Calculated properties

SiO<sub>2</sub> (amorphous, surface OH: 4.1 nm⁻²), band of the Si-O stretch of O bonded to Hf and Si (the lower in wavenumber of 2 such; one mode per cell) at the reacting site after the step (O)2Hf(NEtMe)2* + H2O → (O)2Hf(NEtMe)(OH)* + HNEtMe (earlier: Hf(NEtMe)4 binds at O-H and loses NEtMe as HNEtMe, then the grafted group loses NEtMe as HNEtMe to another O-H), 1.5 nm² per periodic cell by DFT (PBEsol) (remark: such values missed their lab check in r2SCAN+rVV10; one small patch, and a learned potential made the glass; the product may have lower forms) => harmonic vibrational wavenumber ν̃ 970 1/cm